| Compound | System | Theory | Remark | Result |
|---|---|---|---|---|
| α-cristobalite SiO$_2$(101) surface with 4.9 single silanol groups/nm² | reaction O-Sn(tBu)(NMe2)2* + NH3 → O-Sn(tBu)(NH2)(NMe2)* + HNMe2 (co-reactant's ligand exchange; following O-H* + Sn(tBu)(NMe2)3 → O-Sn(tBu)(NMe2)2* + HNMe2; the grafted Sn is bonded to one O of the surface), 1.63 nm² cell | rev-vdW-DF2//r²SCAN+rVV10 | not checked against measurements | reactant adsorption energy (negative if bound) -0.63 eV; overall reaction energy ΔE (isolated reactants → isolated products) 0.02 eV; net energy change for adsorption plus surface reaction, starting from separated reactants and excluding product desorption -0.38 eV; volatile by-product desorption energy 0.40 eV |
| clean silicon (111) surface with a 2×2 array of adatoms | reaction Sb(CH3)3(g) → Sb(CH3)2* + CH3* (dissociative adsorption; Sb(CH3)2 goes to the Si rest atom and CH3 to the Si adatom) at an adatom and the nearest rest atom (bare Si and bare Si), 1.54 nm² cell | r²SCAN+rVV10 | not checked against measurements; the path was followed in a higher electronic state; the surface has already gained unpaired spins | adsorption energy before reaction (negative if bound) -1.14 eV |
| SH/H-terminated Ge(100)-(2×1), one SH and one H per dimer, with the SH groups all on one side of the row | etch step (*Ge)2(*GeH)Ge(SH) + HBr(g) → (*Ge)2GeBr(SH) + *GeH2 (HBr breaking the Ge-Ge dimer bond), at a site where one Ge atom starts bonded to S at 2.26, Ge at 2.45, Ge at 2.46, Ge at 2.50 Å, 1.28 nm² cell | HSE06-D3(BJ)//r²SCAN+rVV10 | not checked against measurements | adsorption energy before reaction (negative if bound) -0.40 eV; reaction energy relative to the separated reactants -0.12 eV; ΔE (separated reactants → product, best site) -0.60 eV |